DFT results

rhombohedral lanthanum aluminum oxide (space group R-3c, rhombohedral), (Si_Al + H_i) complex, charge 0, C1 symmetry, local vibrational mode: the highest of 3 / PBEsol at r2SCAN's lattice (remark: may depend on the cell's size and k-points) / harmonic vibrational frequency: 1554 cm^-1
C on Hf's site near the interface of monoclinic HfO2(001) on amorphous SiO2, 0.4 Å into the monoclinic HfO2 layer from interface 2, 7-fold coordinated by O / DFT-HSE06 (remark: one site in one model; includes a wider rearrangement of the stack; its depth differs with its charge; this method missed its lab check; includes rebonding) / total mass-weighted displacement, 0/-2: 12.2 amu^½ Å